Calculated properties

Task: estimate the r2SCAN+rVV10 with HSE06 band edges result for N incorporated on the Se sublattice in 1T-SnSe₂ in #164 (Δμ at the growth limit of lowest defect ΔHf).
Answer: defect formation energy E^f for a mid-gap Fermi level 3.38 eV

Q: What does r²SCAN give for 197Au Mössbauer spectroscopy of Au₂AgRhLa₄ in #166?
A: The nuclear quadrupole splitting of Au is 0.47 mm/s, the EFG tensor eigenvalue Vzz for Au is 4.41 ×10²¹ V/m² and the quadrupole asymmetry parameter for gold is 0.00.

Q: What does r²SCAN give for Ag2SiF6 in C2/m?
A: The rms displacement of F along the a axis at 298 K is 0.181 angstrom, the √⟨u_b²⟩ of F at 298 K is 0.202 angstrom and the 298 K rms displacement ⟨u_c²⟩^(1/2) of fluorine atoms is 0.173 angstrom.

Q: What does r2SCAN with spin–orbit coupling give for Ni₈MnSc₃ in #160?
A: The orbital moment μL of Mn for spins parallel to the c axis is 0.012 μ_B and the Mn orbital magnetic moment (spin quantization axis along a) is 0.012 μ_B.

Task: estimate the r²SCAN result for ZnPtPd₆ in #225.
Answer: a* (CIELAB colour) 2

Task: estimate the r2SCAN+rVV10 result for 197Au Mössbauer spectroscopy of Au₆TlRb₃Se₅ in #157.
Answer: nuclear quadrupole splitting of Au -4.94 mm/s, EFG tensor eigenvalue Vzz for Au -46.4 ×10²¹ V/m² and quadrupole asymmetry parameter for gold 0.14

Task: estimate the r2SCAN with spin–orbit coupling result for Tl2MnPdBr6 in C2/m.
Answer: Mn orbital magnetic moment (spin quantization axis along b) 0.016 μ_B and orbital moment of Mn with magnetisation in the [−0.24 0 1] direction 0.015 μ_B

Task: estimate the r2SCAN+U shifted to the HSE06 gap result for U₂Lu₃O₁₀ in #12.
Answer: long-wavelength refractive index 2.52 and index of refraction at 589 nm 2.17

Task: estimate the r²SCAN result for AuY₃O in #63.
Answer: EFG tensor eigenvalue Vzz for Au 32.5 ×10²¹ V/m², quadrupole asymmetry parameter for gold 0.39, magnitude of the Au quadrupole coupling constant 430 MHz and highest NQR transition frequency for Au 220 MHz

Q: What does r2SCAN with spin–orbit coupling give for Cr2Mn2Fe2GeSi in P-4m2?
A: The orbital moment μL of Mn for spins parallel to the c axis is 0.019 μ_B, the orbital moment μL of Fe for spins parallel to the c axis is 0.056 μ_B, the orbital moment μL of Ge for spins parallel to the c axis is -0.002 μ_B, the Mn orbital magnetic moment (spin quantization axis along a) is 0.014 μ_B, the Fe orbital magnetic moment (spin quantization axis along a) is 0.052 μ_B and the Ge orbital magnetic moment (spin quantization axis along a) is 0.001 μ_B.

Q: What does r2SCAN with HSE06 band edges give for an O vacancy in ordered Mg₀.₂₅Cd₀.₅Zn₀.₂₅O in #74 (8i Wyckoff site with reduced coordinates (0.23, 0.25, 0.49)) (remark: further charges may be stable)?
A: The trap depth Ec − Et (2+/+) is 0.12 eV and the donor ionization energy (+/0) is 0.03 eV.

Task: estimate the r2SCAN with spin–orbit coupling result for hexagonal FeMnGe.
Answer: orbital moment μL of Mn for spins parallel to the c axis 0.028 μ_B, orbital moment μL of Fe for spins parallel to the c axis 0.061 μ_B, Mn orbital magnetic moment (spin quantization axis along a) 0.024 μ_B and Fe orbital magnetic moment (spin quantization axis along a) 0.052 μ_B

Q: What does r²SCAN give for NiPt in Pmmn?
A: The EFG tensor eigenvalue Vzz for Ni is 0.50 ×10²¹ V/m², the quadrupole asymmetry parameter for nickel is 0.37, the magnitude of the Ni quadrupole coupling constant is 1.95 MHz, the highest NQR transition frequency for Ni is 0.995 MHz, the EFG tensor eigenvalue Vzz for Pt is -4.38 ×10²¹ V/m² and the quadrupole asymmetry parameter for platinum is 0.21.

Q: What does r2SCAN+rVV10 shifted to the HSE06 gap give for K3NaAg2P2 in Pm?
A: The coefficient of direct absorption for 589 nm light is 4.2 per μm.

Task: estimate the r²SCAN result for the 197Au Mössbauer spectrum of La3Cu3Au in Imm2.
Answer: nuclear quadrupole splitting of Au 3.25 mm/s, EFG tensor eigenvalue Vzz for Au 29.8 ×10²¹ V/m² and quadrupole asymmetry parameter for gold 0.40

Task: estimate the r2SCAN with HSE06 band edges result for an O vacancy in hexagonal Al₂BaO₄ in #173 (multiplicity 6, Wyckoff letter c, fractional position 0.18, 0.68, 0.74) (remark: further charges may be stable).
Answer: trap level Et − Ev (2+/+) 3.08 eV, trap depth Ec − Et (2+/+) 2.73 eV, trap level Et − Ev (+/0) 3.38 eV and donor ionization energy (+/0) 2.42 eV

Task: estimate the r²SCAN result for GaAuS₂ in #43.
Answer: EFG tensor eigenvalue Vzz for Au -44.3 ×10²¹ V/m², quadrupole asymmetry parameter for gold 0.14, magnitude of the Au quadrupole coupling constant 586 MHz and highest NQR transition frequency for Au 294 MHz

Q: What does GW (G0W0@r2SCAN) give for AgTlSe in #62?
A: The calculated VBM–CBM gap is 1.27 eV.

Task: estimate the r²SCAN result for CuPtZr₄ in #65.
Answer: EFG tensor eigenvalue Vzz for Pt -9.25 ×10²¹ V/m² and quadrupole asymmetry parameter for platinum 0.32

Q: What does r2SCAN with spin–orbit coupling give for p-type carriers in MgO in #194?
A: The thermoelectric power (TEP) at 600 K with doping of 1e+18 per cubic centimetre is 777 μV K⁻¹, the thermoelectric power (TEP) at 600 K with doping of 1e+19 per cubic centimetre is 579 μV K⁻¹, the thermoelectric power (TEP) at 600 K with doping of 1e+20 per cubic centimetre is 382 μV K⁻¹ and the thermoelectric power (TEP) at 600 K with doping of 1e+21 per cubic centimetre is 198 μV K⁻¹.

Task: estimate the r²SCAN result for Cr2RhB2 in Immm.
Answer: spin-wave velocity along the slowest direction 64 km/s

Task: estimate the r2SCAN+rVV10 result for SnAu₂BaS₄ in #20.
Answer: one-dimensional rms displacement of Ba atoms at 298 K 0.130 angstrom, one-dimensional rms displacement of Au atoms at 298 K 0.125 angstrom, one-dimensional rms displacement of Sn atoms at 298 K 0.114 angstrom and one-dimensional rms displacement of S atoms at 298 K 0.123 angstrom

Q: What does r²SCAN give for Ga₄MnSc in #51?
A: The magnitude of the Mn quadrupole coupling constant is 16.6 MHz and the highest NQR transition frequency for Mn is 4.58 MHz.

Task: estimate the r2SCAN+rVV10 result for 193Ir Mössbauer spectroscopy of IrFe₂I₈ in #8.
Answer: nuclear quadrupole splitting of Ir -0.48 mm/s, EFG tensor eigenvalue Vzz for Ir -3.12 ×10²¹ V/m² and quadrupole asymmetry parameter for iridium 0.03